## Ge2STeSe2 (space group Cm)
LDA results
remark: without LO-TO splitting
highest-frequency Γ mode without LO–TO splitting: 385 cm^-1

## In$_{3}$Al$_{2}$P$_{2}$As$_{3}$ (space group R3m, #160), +1% biaxial strain in the (0001) plane
r²SCAN results
remark: without LO-TO splitting
highest-frequency Γ mode without LO–TO splitting: 432 cm^-1